We ran transition-state theory on ωB97M-V//r²SCAN+rVV10 on the reaction O-H* + Mo(NtBu)2(NMe2)2 → O-Mo(NtBu)2(NMe2)* + HNMe2 (Mo(NtBu)2(NMe2)2 = bis(tert-butylimido)bis(dimethylamido)molybdenum) at a full inhibitor layer of bis(dimethylamino)dimethylsilane (bound by SiMe2(NMe2)2 + H* → SiC4H12N* + C2H7N; 2.1 per nm²), less one molecule per cell, on a-SiO2 (4.1 OH/nm²) (1.45 nm² slab cell, gas phase at 10 Pa) (remark: not checked against measurements; from a constrained structure, not a true saddle; one patch of a glass that a learned potential made; the reference layer relaxed to a lower form; the slab has a lower form; with estimated vibrations) and found that its Arrhenius Ea of the reaction from the adsorbed state at 250 °C is 0.30 eV, its log10 of the rate constant from the adsorbed state in s⁻¹ at 250 °C is 4.9, its log10 of the backward rate constant (s⁻¹) at 250 °C is 3.7 and its base-10 logarithm of the reactive sticking coefficient, 250 °C is -6.3. We ran transition-state theory on r²SCAN+rVV10 on the reaction HfCp(OMe)3 → C8H13HfO3* + H* (by C-H scission; HfCp(OMe)3 = (cyclopentadienyl)trimethoxohafnium) at a full inhibitor layer of acetic acid (bound by AcOH → C2H3O2* + ½ H2; 7.4 per nm²), less one molecule per cell, on clean W(110) (1.48 nm² slab cell, gas phase at 10 Pa) (remark: not checked against measurements; with estimated vibrations) and found that its Arrhenius Ea of the reaction from the adsorbed state at 250 °C is 1.42 eV, its log10(ν / s⁻¹) of the reaction out of the adsorbed state at 250 °C is 7.1, its log10 of the rate constant from the adsorbed state in s⁻¹ at 250 °C is -6.7 and its base-10 logarithm of the reactive sticking coefficient, 250 °C is -21.9. When the reaction [C4H7O2]* + HfCp(NMe2)3 → NMe2* + [C4H7O2]Hf(C5H5)(NMe2)2* (HfCp(NMe2)3 = (cyclopentadienyl)tris(dimethylamido)hafnium) at a full inhibitor layer of butanoic acid (bound by nPrCOOH + OH* → C4H7O2* + H2O; 5.0 per nm²) on a-HfO2 (6.7 OH/nm²) (1.19 nm² slab cell, gas phase at 10 Pa) is calculated with transition-state theory on r²SCAN+rVV10 (remark: not checked against measurements; from a constrained structure, not a true saddle; one patch of a glass that a learned potential made; with estimated vibrations), the Arrhenius Ea of the reaction from the adsorbed state at 250 °C is 4.00 eV, the log10(ν / s⁻¹) of the reaction out of the adsorbed state at 250 °C is 8.1, the log10 of the rate constant from the adsorbed state in s⁻¹ at 250 °C is -30.4 and the base-10 logarithm of the reactive sticking coefficient, 250 °C is -43.1. When the reaction O-H* + MoO2Cl2 → O-MoO2Cl* + HCl at a full inhibitor layer of chlorotrimethylsilane (bound by SiMe3Cl + H* → SiC3H9* + HCl; 2.7 per nm²), less one molecule per cell, on amorphous Al2O3 with 7.2 OH per nm² (1.11 nm² cell, gas at 10 Pa) is calculated with transition-state theory on HSE06-D3(BJ)//r²SCAN+rVV10 (remark: not checked against measurements; one patch of a glass that a learned potential made; the slab has a lower form; with estimated vibrations), the Arrhenius Ea of the reaction from the adsorbed state at 400 °C is 0.99 eV, the log10 of the rate constant from the adsorbed state in s⁻¹ at 400 °C is 5.8, the log10 of the backward rate constant (s⁻¹) at 400 °C is 7.8, the Arrhenius activation energy for desorption of the gaseous product at 400 °C is 0.37 eV, the common logarithm of k_des in s⁻¹ for the volatile product at 400 °C is 12.9 and the base-10 logarithm of the reactive sticking coefficient, 400 °C is -3.2. When the reaction Hf(MeCp)2Me(OMe) → C14H19HfO* + H* (by C-H scission; Hf(MeCp)2Me(OMe) = methoxo(methyl)bis(methylcyclopentadienyl)hafnium) at a full inhibitor layer of acetic acid (bound by AcOH → C2H3O2* + ½ H2; 7.6 per nm²) on bare Ru(0001) (1.57 nm² cell, gas at 10 Pa) is calculated with transition-state theory on rev-vdW-DF2//r²SCAN+rVV10 (remark: not checked against measurements; from a constrained structure, not a true saddle; the inhibitors move aside, over an unknown barrier; with estimated vibrations), the Arrhenius Ea of the reaction from the adsorbed state at 250 °C is 4.30 eV, the log10 of the rate constant from the adsorbed state in s⁻¹ at 250 °C is -31.0 and the base-10 logarithm of the reactive sticking coefficient, 250 °C is -46.1. We ran transition-state theory on optB88-vdW//r²SCAN+rVV10 on the reaction Ru(EtCp)2 → C14H17Ru* + H* (by C-H scission; Ru(EtCp)2 = bis(ethylcyclopentadienyl)ruthenium) at a full inhibitor layer of 1-hexyne (bound by BuCCH → C6H9* + ½ H2; 6.1 per nm²), less one molecule per cell, on bare Cu(111) (1.48 nm² cell, gas at 10 Pa) (remark: not checked against measurements; the inhibitors move aside, over an unknown barrier; with estimated vibrations) and found that its Arrhenius Ea of the reaction from the adsorbed state at 250 °C is 2.55 eV, its log10 of the rate constant from the adsorbed state in s⁻¹ at 250 °C is -10.7, its log10 of the backward rate constant (s⁻¹) at 250 °C is 6.7 and its base-10 logarithm of the reactive sticking coefficient, 250 °C is -20.4. We ran transition-state theory on HSE06-D3(BJ)//r²SCAN+rVV10 on the reaction [C5H9O2]* + Mo(CO)6 → [C5H9O2]Mo(CO)5* + CO at a full inhibitor layer of pivalic acid (bound by tBuCOOH + NH2* → C5H9O2* + NH3; 3.4 per nm²) on amorphous Si3N4 with 4.3 NH2 and 4.3 NH per nm² (1.16 nm² cell, gas at 10 Pa) (remark: not checked against measurements; from a constrained structure, not a true saddle; its edge-sharing tetrahedra may be unusually reactive; one patch of a glass that a learned potential made; the slab has a lower form; with estimated vibrations) and found that its Arrhenius Ea of the reaction from the adsorbed state at 250 °C is 1.82 eV, its log10 of the rate constant from the adsorbed state in s⁻¹ at 250 °C is -5.3, its log10 of the backward rate constant (s⁻¹) at 250 °C is 12.5 and its base-10 logarithm of the reactive sticking coefficient, 250 °C is -19.0. We ran transition-state theory on r²SCAN+rVV10 on the reaction RuO4 → RuO3* + O* at a full inhibitor layer of isopropanol (bound by iPrOH → C3H7O* + ½ H2; 5.0 per nm²) on clean TiN(100) (1.78 nm² slab cell, gas phase at 10 Pa) (remark: not checked against measurements; from a constrained structure, not a true saddle; its electronic state is in doubt; other bonds change too; with estimated vibrations) and found that its Arrhenius Ea of the reaction from the adsorbed state at 250 °C is 0.84 eV, its log10(ν / s⁻¹) of the reaction out of the adsorbed state at 250 °C is 13.2, its log10 of the rate constant from the adsorbed state in s⁻¹ at 250 °C is 5.1, its log10 of the backward rate constant (s⁻¹) at 250 °C is 10.9 and its log10 of the forward rate per site in s⁻¹ at 250 °C, ignoring the reverse reaction is 4.2.